When the Mössbauer hyperfine parameters of 99Ru in ScRuIrAl in F-43m is calculated with r2SCAN, the Ru IS vs. Ru metal is -0.42 mm/s and the electric quadrupole interaction parameter eQV_zz for ruthenium is 0.00 mm/s.
When Ir4Zn3Ga in I4/mmm is calculated with r2SCAN, the plasma energy is 7.43 eV, the rms Fermi velocity ⟨v_F²⟩^(1/2) is 9.63 ×10⁵ m/s, the ρ·λ is 8.80 ×10⁻¹⁶ Ω m², the ωp,min is 7.17 eV, the maximum plasma frequency is 7.55 eV and the figure of merit ρλ along the optimal transport axis is 8.45 ×10⁻¹⁶ Ω m².
We ran r2SCAN on TbWC2 in Pnma and found that its real part of the dielectric function at 633 nm is 5.4 and its absorptive part ε2 of the complex permittivity for 633 nm light is 19.
We ran r2SCAN on Y2ScS3 in P-3m1 and found that its N(EF) is 0.48 per eV per atom.
We ran r2SCAN on LaPtAl2Si in I4mm and found that its interband ε2 averaged over 800–2500 nm is 30.
We ran r2SCAN on Hf2Ni12P7 in P-6 and found that its interband ε2 at 3 eV is 13 and its interband ε2 at 5 eV is 7.2.
We ran r2SCAN on BiCmV2O8 in I-4m2 and found that its local magnetic moment on Cm is 6.45 μB.
When KAsP2S6 in P21 is calculated with r2SCAN+rVV10, the mean Bader atomic volume of potassium is 20.8 Å3, the mean Bader atomic volume of arsenic is 18.7 Å3, the mean Bader atomic volume of phosphorus is 10.9 Å3 and the mean Bader atomic volume of sulfur is 30.2 Å3.
When Cu2ZrSe3 in P21/m is calculated with r2SCAN+rVV10, the linear pressure coefficient of Eg is -49.3 meV/GPa, the computed band-gap deformation potential dE_g/d ln V is 1.27 eV, the computed aV (lowest direct gap) is 0.85 eV and the inverse volume compressibility is 25.8 GPa.
We ran r2SCAN on Zr4MnIr3 in I4/mmm and found that its heat of formation is -0.68 eV atom⁻¹.
We ran r2SCAN on PbUV2O9 in P21/c and found that its heat of formation is -2.62 eV atom⁻¹.
When Na4Pm3YS8 in R-3m is calculated with r2SCAN, the heat of formation is -2.11 eV atom⁻¹.